Simulation summary

- LiNi2P3O10 (space group P21/m): r2SCAN+U shifted to the HSE06 gap photon energy at which the direct absorption coefficient reaches 1 μm⁻¹ 5.77 eV, calculated E_onset − E_g 0.12 eV, photon energy at which the direct absorption coefficient reaches 10 μm⁻¹ 6.84 eV, direct contribution to the absorption coefficient at 589 nm 0.00 per μm, ideal solar cell efficiency for a 0.5 μm thick absorber with direct absorption only 0.0 %
- ThB4O8 (space group C2/c): HSE06 calculated minimum direct band gap 6.97 eV, calculated band gap in the presence of spin-orbit coupling 6.85 eV, calculated minimum direct band gap with spin-orbit coupling 6.92 eV
- C10H8N4S (space group P3221): r2SCAN+rVV10 shifted to the HSE06 gap refractive index perpendicular to the c axis at 589 nm 1.83, refractive index along the c axis at 589 nm 1.85
- ErCo2Si2 (space group I4/mmm): r²SCAN NN Co–Si separation 2.25 Å, NN Er–Si separation 2.98 Å
- C9H16O5S (space group P21): r2SCAN+rVV10 shifted to the HSE06 gap 589 nm refractive index along an indicatrix axis inclined at 7° to a 1.62, refractive index for 589 nm light polarised parallel to the b-axis 1.64, RI at 589 nm (close to the ab-plane normal) 1.66
- Ba2MnO4 (space group Pna21): r2SCAN+U NN Mn–O separation 1.76 Å, NN Ba–O separation 2.62 Å
- Cs2ZnNp2S6 (space group C2/m): r2SCAN+rVV10 magnitude of m_s(Np) with SOC 2.76 Bohr magnetons
- CuPtCl5 (space group C2/c): r2SCAN+U+rVV10 real permittivity ε′ at 633 nm 6.3, imaginary relative permittivity (2nk) at 633 nm 5.3
- Ru3RhGa4 (space group Pmmm): r²SCAN Ru 4d projected DOS at the Fermi level (states/eV per Ru atom) 1.54, Rh 4d projected DOS at the Fermi level (states/eV per Rh atom) 0.48, Ga 4s projected DOS at the Fermi level (states/eV per Ga atom) 0.016, Ga 4p projected DOS at the Fermi level (states/eV per Ga atom) 0.12
- Y4CNS2 (space group P-3m1): r²SCAN Y 4d projected DOS at the Fermi level (states/eV per Y atom) 0.45, C 2p projected DOS at the Fermi level (states/eV per C atom) 0.033, N 2p projected DOS at the Fermi level (states/eV per N atom) 0.046, S 3p projected DOS at the Fermi level (states/eV per S atom) 0.042
- EuZrS3 (space group Pnma): r²SCAN NN Zr–S separation 2.47 Å, NN Eu–S separation 2.96 Å
- W4Pt5Cu (space group P4/mmm): r²SCAN real permittivity ε′ at 633 nm -1.1, imaginary relative permittivity (2nk) at 633 nm 27
- RbSn2(PO4)3 (space group R-3): r²SCAN bulk elastic modulus 61 GPa
- NaCl·H2O (space group Pmma): r2SCAN+rVV10 electron effective mass parallel to the layers 0.48 m_e, electron effective mass m_n* (density of states) 0.46 m_e, N_c at room temperature 7.8e+18 cm⁻³, energy of the next conduction band above the lowest one 1.55 eV, hole effective mass 6.1 m_e, effective hole mass in the layer plane 5.5 m_e
- Cs3AuH4 (space group Imm2): r²SCAN r2SCAN band gap without spin-orbit coupling 2.02 eV
- Ga2MoO6 (space group P42/mnm): r²SCAN electron effective mass m_n* (density of states) 0.84 m_e, N_c at room temperature 1.9e+19 cm⁻³, energy of the next conduction band above the lowest one 1.29 eV, hole effective mass 1.8 m_e, density of states effective mass of holes 1.8 m_e, effective density of states at the valence band edge at room temperature 5.9e+19 cm⁻³
- Sc5S6 (space group C2/m): r²SCAN bulk elastic modulus 87 GPa
- Ca2Ag2Si (space group C2/c): r²SCAN plasma frequency 2.03 eV, RMS Fermi velocity 3.73 ×10⁵ m/s, ρ·λ 47.9 ×10⁻¹⁶ Ω m², minimum plasma energy ħω_p 1.67 eV, largest principal plasma frequency 2.42 eV, ρ × λ (best axis) 38.8 ×10⁻¹⁶ Ω m²
- YbMg (space group Pm-3m): r²SCAN mean Yb Bader volume 24.6 Å³, mean Mg Bader volume 32.8 Å³
- Li2NpSnCl8 (space group P-1): HSE06 calculated minimum direct band gap 2.23 eV
- Ca2Pt2Zn (space group C2/c): r²SCAN formation enthalpy -0.9 eV/atom
- ScIr5Al4 (space group P4/mmm): r²SCAN electric field gradient V_zz at Sc -2.21 ×10²¹ V/m², asymmetry parameter η of the Sc EFG tensor 0.00, Sc NQCC (absolute value) 11.7 MHz, Sc NQR frequency ν_NQR (highest line) 2.52 MHz
- Pd3Au3In (space group R-3m): r²SCAN real permittivity ε′ at 633 nm -8.7, imaginary relative permittivity (2nk) at 633 nm 17
- Ti4Au2Zn5 (space group P2/m): r²SCAN electron occupation of the 3d subshell per titanium atom 3.1, centre of gravity of the occupied Ti 3d states with respect to the Fermi energy -1.52 eV, electron occupation of the 5d subshell per gold atom 9.6, centre of gravity of the occupied Au 5d states with respect to the Fermi energy -5.46 eV, electron occupation of the 3d subshell per zinc atom 10, centre of gravity of the occupied Zn 3d states with respect to the Fermi energy -7.37 eV